DFT results

Calculations on RhCoAl2 (space group P4/mmm, No. 123) (+0.75% uniaxial strain along [100]) with PBE yield a D(E) averaged from about 0.2 eV below to about 0.2 eV above EF of 0.386 states/eV per atom, a mean Fermi velocity ⟨vF⟩ of 3.708 10⁵ m/s, a strain energy Es of 0.569 meV/atom and a uniaxial stress (+ tensile, − compressive) of 2.017 GPa.
With PBEsol, we obtain for LiRuSc2 (space group Fm-3m, No. 225) a D(E) averaged from about 0.2 eV below to about 0.2 eV above EF of 0.685 states/eV per atom and a mean Fermi velocity ⟨vF⟩ of 4.021 10⁵ m/s.